Calculated properties

2H-WSSe, +2% biaxial strain in the (0001) plane / PBE+D3(BJ) / hole mass (harmonic mean over directions) 0.640 m_e / energy relative to the unstrained cell 11.85 meV/atom / mean in-plane stress, positive in tension 4.949 GPa
Pt2AgZn (space group P4/mmm, no. 123) / LDA (remark: doubtful: it includes the strain energy of another functional's geometry) / formation energy -0.29 eV/atom
In3GaSe4 (space group P3m1, no. 156), +1% uniaxial strain along [11-20] / PBE+D3(BJ) / hole mass (harmonic mean over directions) 0.112 m_e / energy relative to the unstrained cell 0.423 meV/atom / uniaxial stress, positive in tension 0.587 GPa
Sn3Si3N8 (space group P-6, no. 174) / PET-MAD-S 1.6+D3(BJ) (machine-learned potential) / shear modulus (Hill average) 67.35 GPa / Young's modulus (Hill average) 172.9 GPa / elastic constant C11 210.0 GPa / elastic constant C12 104.7 GPa / elastic constant C13 55.53 GPa / elastic constant C33 361.4 GPa